Formula  Space group  Case  Theory  Remark  Result
wurtz-stannite CdCu2SiS4  -  substitutional tin impurity at the sulfur site (site 2 of 3), 1 in 16  r²SCAN  -  lattice parameter along the a axis 7.573 Å; lattice parameter b 6.517 Å; unit-cell edge length c 6.359 Å; average distance from the impurity site to the 4 nearest atoms 2.602 Å; atomic volume change ΔΩ/Ω_0 2.625 %
Ga6ScY5La3  F222, No. 22  -  r²SCAN  -  Y–neighbour distance averaged over the 8 closest atoms 3.142 Å
Li2TlAsS4  I-42m  (100) surface, 16.5 Å film  r²SCAN+SOC  -  ionization potential 6.18 eV
MnNi3Ga2  P-3m1  (10-10) surface, 10.5 Å film  LDA  -  mean density of states in a window of roughly ±0.2 eV centred on E_F 0.643 states/eV per atom; spin polarization ratio near the Fermi energy -21.90 %; largest local spin magnetic moment μ_spin 3.298 μB
Al4Cu2NiIr  Cmm2, No. 35  substitutional cobalt impurity at the iridium site, 1 in 4  HSE06  -  substitutional energy 1.85 eV
Mg4Bi2N  I4/mmm  (100) surface, 6.5 Å film  r²SCAN  -  electron work function 4.20 eV
HgCdS2(100) surface  Pna2_1, No. 33  3.6 Å film  r²SCAN  -  ionization potential 5.74 eV
BiRh2Ba3O9  P-3m1, No. 164  neutral barium monovacancy (site 2 of 2), 30-atom cell  HSE06  doubtful: the moment doesn't fit the electron count, so bands are partly filled on this k-mesh  calculated widest band gap in the vicinity of the Fermi level 0.208 eV; calculated electronic gap between occupied and empty levels 0.000 eV; total spin moment m_s of the cell 7.5 μB; largest local spin magnetic moment μ_spin 1.070 μB
SnIrMnTi  F-43m, No. 216  -  PET-OMat-S (machine-learned potential)  -  compression modulus 206 GPa
BiNiLaBaO6  Cm, No. 8  neutral antisite bismuth on the lanthanum sublattice, 40-atom cell  WC  -  calculated electronic gap between occupied and empty levels 0.000 eV
AlIrF6(10-10) surface  R-3, No. 148  7.1 Å film  LDA  -  electron affinity χ 6.74 eV
IrHf4As(101) surface  P4/mcc, No. 124  4.2 Å film  r²SCAN+rVV10  -  electron work function 3.89 eV